Computed values

MoOF4···Si(OCH3)(OSiH3)3 reactant complex on the gas-phase pathway to MoO(CH3O)F3 + SiF(OSiH3)3, singlet; second reactant: a molecular model of a methoxy group; surface modeled: silica
functional: ωB97M-V//ωB97X-D3(BJ)
remark: not checked against measurements
enthalpy relative to the separated reactants at 298 K: -79.2 kJ/mol

amorphous oxide of Ga and Zn in the atomic ratio 1:2, O atom (bonded to 2 Ga and 2 Zn; 3.02 Å from the defect) at interstitial H (charge +1; as a hydroxyl; nearest metals Zn at 2.3 Å, Zn at 2.4 Å, Ga at 2.5 Å, Zn at 2.5 Å and Zn at 2.6 Å)
functional: HSE06 on r2SCAN geometries
remark: such values missed their lab check; a learned potential made the glass
electric quadrupole coupling constant C_Q of the O-17 nucleus: -2.73 MHz

3C-SiC in F-43m, N on C's site next to interstitial H, in its lowest form at each charge
functional: HSE06 hybrid DFT
remark: the pair may not be bound; not checked against measurements
defect level E(+2/0) − Ev, hydrostatic strain with ΔV/V₀ = -1.5%: 1.191 eV
defect level E(+2/0) − Ev, hydrostatic strain with ΔV/V₀ = +1.5%: 1.191 eV
thermodynamic transition level +2/0 above the valence band edge for -2% biaxial strain on (001), in the most stable defect orientation: 1.119 eV
thermodynamic transition level +2/0 above the valence band edge for +2% biaxial strain on (001), in the most stable defect orientation: 1.071 eV
CTL (+2/0) from the valence band edge at -1% strain, [110] uniaxial loading, most favourable orientation: 1.125 eV
CTL (+2/0) from the valence band edge at +1% strain, [110] uniaxial loading, most favourable orientation: 1.162 eV

adsorbed Si2Cl6 on the O-terminated TiN(111) surface, where O fully occupies the next N layer and every third O carries one H, molecular adsorption, coverage 1.08 nm⁻²
functional: r2SCAN+rVV10
remark: an idealized termination
smallest interatomic distance between non-bonded adsorbate Cl and surface Ti atoms: 3.92 Å
largest change in d(Si–Si) from the free to the adsorbed molecule: 0.030 Å
largest change in Si–Cl bond distance upon adsorption: 0.004 Å

amorphous In-Ga-Zn-O (In:Ga:Zn = 2:1:2), Zn atom (bonded to 5 O; 2.63 Å from the defect) at interstitial H (charge -1; as a hydroxyl; nearest metals Zn at 2.5 Å, In at 2.6 Å, Ga at 2.6 Å, Zn at 2.6 Å and Zn at 2.7 Å)
functional: r2SCAN meta-GGA
remark: not checked against measurements; a learned potential made the glass; it may ionize in a larger cell; metals trap two of the electrons, and in HSE06 such forms are almost never as stable as charge +1; without the cell's charged background, about 0.2 eV higher per unit of positive charge; with the core hole its sign may differ
initial-state Zn 1s binding energy relative to the average for zinc in the defect-free film: 0.02 eV
Zn 1s binding energy shift in the initial-state approximation, relative to the same atom without the defect: 0.16 eV

adsorbate-free GaN(11-20), reaction Be (adatom) + Ga (top layer) → Be (top layer) + Ga (adatom) (an adatom's exchange into the top layer), in-plane supercell area 1.14 nm²
functional: HSE06-D3(BJ)//r2SCAN+rVV10
remark: not checked against measurements
net energy change on reaction, ΔE: -1.87 eV

gas-phase dissociation HfCl(OMe)2 → HfCl(OMe) + OCH3
functional: ωB97M-V//ωB97X-D3(BJ)
remark: not checked against measurements; the spin-orbit correction may lower a closed shell slightly too much
0 K bond dissociation energy: 4.89 eV

otherwise H-covered Si(110), band of the Si-H stretch of SiH bonded to three Si (one mode per cell) at the reacting site after the step NH3(g) → NH2* + H* (at two bonded surface atoms (bare Si and bare Si)), 1.3 nm² cell
functional: DFT (PBEsol)
remark: the product may have lower forms
average bond length for the stretching mode: 1.509 Å

amorphous SiO2 surface with OH at an areal density of 4.1 nm⁻², C atom (in a molecule with no bond to the surface; bonded to 3 H and N; one of 10 alike) of intact adsorbed Ta(NMe2)5, adsorbed at an areal density of 0.69/nm²
functional: PBEsol ΔSCF on r2SCAN+rVV10 geometries
remark: not checked against measurements; one small patch, and a learned potential made the glass; the surface is metastable, as it has a lower form; at best metastable, as a reacted form is lower
core-level C 1s binding-energy shift (relative to C bonded to 3 H and N in gaseous Ta(NMe2)5): -0.08 eV

MgO in Fm-3m, B on Mg's site, in its lowest form at each charge
functional: DD-r2SCAN
remark: the supercell may bias an open shell's anisotropy; not checked against measurements
minimum principal component of the elastic dipole tensor for q = 0 (positive = expansive): -0.7 eV
median of the three elastic dipole tensor eigenvalues for the defect with charge 0 (positive when the crystal tends to expand): -0.7 eV
P1 in the 0 charge state (elastic dipole principal values ordered P1 ≥ P2 ≥ P3, positive for dilatation of the crystal): 8.6 eV

gas-phase oxidative addition WCp2 + CH3OH → WH(CH3O)Cp2
functional: ωB97X-D3(BJ)
ΔS‡(298 K, 1 bar) from separated reactants on the triplet surface: -161.2 J/(mol K)
zero-point energy contribution to the activation enthalpy relative to the separated reactants on the triplet pathway: -6.7 kJ/mol

C in Fd-3m, Rh on C's site
functional: HSE06 hybrid DFT
remark: less sure for a partly filled d or f shell; the host's gap may be too narrow
(+/0) defect level above the top of the valence band: 2.93 eV
(+/0) defect level below the bottom of the conduction band: 2.37 eV
(0/-) defect level above the top of the valence band: 4.20 eV
(0/-) defect level below the bottom of the conduction band: 1.09 eV

amorphous In-Ga-Zn-O (In:Ga:Zn = 1:2:1), O atom (of a hydroxyl; neighbours In at 2.06 Å (which has 6 O), In at 2.17 Å (6 O); H at 0.985 Å; 0.98 Å from the defect) at interstitial H (charge -1; as a hydroxyl; nearest metals In at 2.5 Å, In at 2.6 Å, In at 2.6 Å, Ga at 2.9 Å and In at 3.0 Å)
functional: LAK on r2SCAN geometries
remark: such values missed their lab check; a learned potential made the glass; it may ionize in a larger cell; metals trap two of the electrons, and in HSE06 such forms are almost never as stable as charge +1; includes a lasting rearrangement of the glass; the sign means little, as η is near 1
electric quadrupole coupling constant C_Q of the O-17 nucleus: -5.69 MHz
electric-field-gradient (EFG) asymmetry η: 0.98

Mo(110) with an ordered (2×1) O adlayer in triply coordinated sites at θ = 1/2, reaction NH3 → NH2* + H* (dissociative adsorption), in-plane supercell area 1.12 nm²
functional: rev-vdW-DF2//r2SCAN+rVV10
remark: r2SCAN+rVV10 missed its lab check on barriers
activation barrier relative to the adsorbed state: 0.99 eV
ΔETS with reactants at infinite separation as reference: -0.10 eV
reverse barrier: 0.61 eV

InGaZnO4 (R3m) with Ca on 25% of the Zn sites (3.1×10²¹ cm⁻³), crystal with Ga and Zn in separate layers, periodic array of neutral dopants, at the undoped r2SCAN lattice, no spin-orbit coupling
functional: r2SCAN meta-GGA
remark: not checked against measurements
v_doped/v_undoped (conduction band velocity, supercell folding corrected, at the filling level for one electron per dopant): 1
fraction of spectral weight remaining in the unfolded conduction band at the one-electron-per-dopant filling level: 94 %
Ca character of the conduction band at the Fermi level corresponding to one electron per dopant: 0.6 %
pre-doping CB weight on the replaced atom at EF for 1 e⁻ per dopant: 1.9 %

Ir in Fm-3m, Sn on Ir's site
functional: r2SCAN meta-GGA
relaxation volume in a 216-site supercell: 5.0 Å³
shortest defect–Ir distance: 2.76 Å
Bader charge of the Sn defect atom: 1.21 e